In4Ga3AlAs8 (space group Pm, no. 6), neutral V_{As} (site 7 of 8), 32-atom cell, chemical potentials of the pure elements / PET-OMat-S+D3(BJ) (machine-learned potential) / formation energy: 2.30 eV
K3TiTa2O9 (space group P-3m1, no. 164), neutral V_{O} (next to 2 Ta), 30-atom cell, chemical potentials of the pure elements / r2SCAN+D3(BJ) / formation energy: 0.40 eV
Ru3Co3Ge2Si4 (space group Amm2, no. 38), neutral V_{Co} (site 2 of 3), 36-atom cell, chemical potentials of the pure elements / r2SCAN meta-GGA / formation energy: 0.82 eV
YCu2As2 (space group P-3m1), neutral As vacancy, 30-atom cell, from the pure elements / r2SCAN meta-GGA / formation energy: 2.28 eV
NpB2C (space group R-3m), neutral C-on-B antisite, 24-atom cell, from the pure elements / DFT (PBEsol) / formation energy: 0.85 eV
Mg2SnSiN4 (space group P21), neutral N vacancy (site 1 of 4), 32-atom cell, from the pure elements / r2SCAN meta-GGA / formation energy: 2.44 eV
MgYHgTl (space group F-43m, no. 216), neutral Y_{Mg}, 32-atom cell, chemical potentials of the pure elements / r2SCAN-L (remark: doubtful: it includes the strain energy of another functional's geometry) / formation energy: -0.06 eV
Au3Ag2In (space group P-6m2, no. 187), neutral In_{Ag}, 24-atom cell, chemical potentials of the pure elements / vdW-DF-cx (remark: doubtful: it includes the strain energy of another functional's geometry) / formation energy: -0.15 eV
MgYZn4 (space group P6/mmm), neutral Mg interstitial, 36-atom cell, from the pure elements / MS-PBEl (remark: doubtful: it includes the strain energy of another functional's geometry) / formation energy: 1.29 eV
Cu2GaAlTe4 (space group I-42m, no. 121), neutral V_{Te}, 32-atom cell, chemical potentials of the pure elements / DFT-LDA (remark: doubtful: it includes the strain energy of another functional's geometry) / formation energy: 2.85 eV
UV2 (space group Fd-3m, no. 227), neutral v_{U}, 24-atom simulation cell, V-rich chemical potentials / TM / formation energy: 5.50 eV
Sr2Cu3Se2O2 (space group I4/mmm, no. 139), neutral Se_{i}, 36-atom cell, chemical potentials of the pure elements / PET-OMat-S (machine-learned potential) / formation energy: 1.99 eV
Ca2Ir3Si (space group R-3m, no. 166), neutral V_{Ir}, 24-atom cell, chemical potentials of the pure elements / optB86b-vdW (remark: doubtful: it includes the strain energy of another functional's geometry) / formation energy: 1.47 eV
Ga3BP4 (space group Amm2, no. 38), neutral B_{i}, 32-atom cell, chemical potentials of the pure elements / SOGGA (remark: doubtful: it includes the strain energy of another functional's geometry) / formation energy: 1.47 eV
Ir3RhIn4 (space group I4/mmm, no. 139), neutral N_{i}, 32-atom cell, chemical potentials of the pure elements / r2SCAN meta-GGA / formation energy: 3.30 eV
MgScGa (space group P63/mmc, no. 194), neutral Ga_{Sc}, 36-atom cell, chemical potentials of the pure elements / DFT (PBEsol) / formation energy: 1.65 eV
TiMnIrGe (space group F-43m, no. 216), neutral V_{Ir}, 32-atom cell, chemical potentials of the pure elements / PET-OMat-S (machine-learned potential) / formation energy: 1.77 eV
ScZnCrO4 (space group Imma, no. 74), neutral Zn_{Sc}, 28-atom cell, chemical potentials of the pure elements / r2SCAN meta-GGA / formation energy: 6.45 eV
HfZrTi2N4 (space group R-3m, no. 166), neutral Zr_{Ti}, 32-atom cell, chemical potentials of the pure elements / r2SCAN meta-GGA / formation energy: 0.16 eV
PtNi2CuAl4 (space group Pmmm, no. 47), neutral Al_{Cu}, 32-atom cell, chemical potentials of the pure elements / DFT (PBEsol) / formation energy: 0.84 eV
MoPd2Ge3 (space group Pmc21, no. 26), neutral Mo_{Ge} (next to 2 Ge, 1 Mo and 5 Pd), 24-atom cell, chemical potentials of the pure elements / r2SCAN+SOC (remark: doubtful: it includes the strain energy of another functional's geometry) / formation energy: 2.68 eV
In8Te4Se3S (space group Pm, no. 6), neutral V_{Te} (site 1 of 4), 32-atom cell, chemical potentials of the pure elements / r2SCAN+D3(BJ) / formation energy: 2.15 eV
Ni5GeSi (space group P4/mmm, no. 123), neutral V_{Ge}, 28-atom cell, chemical potentials of the pure elements / HSE06 hybrid DFT (remark: doubtful: it includes the strain energy of another functional's geometry) / formation energy: 4.22 eV
MgMn2Cl6 (space group C2/m), neutral Mg vacancy, 36-atom cell, from the pure elements / SevenNet-l3i5 (machine-learned potential) (remark: not the ground state; doubtful: it includes the strain energy of another functional's geometry) / formation energy: 4.40 eV